We ran r²SCAN+D3(BJ) on H₂GaCl₅ in #1 and found that its E_f is -1.0 eV per atom.
We ran SOGGA on HgInPSe in #160 (remark: without LO-TO splitting) and found that its highest-frequency Γ mode without LO–TO splitting is 304 cm⁻¹.